When Fe4Ga3Si [Im-3m, No. 229] is calculated with DFT (r2SCAN), the calculated E_gap is 0.00 eV.